DFT results

formula	space group	functional	remark	energy of mixing ΔE_mix (reference states: CaMg₅Cu₂ and CaMg₅Zn₂, both in space group Immm) [meV/atom]
CaMg₅ZnCu	Imm2, No. 44	DFT (LDA)	doubtful: the cell and its end members may not have kept one structure	5.739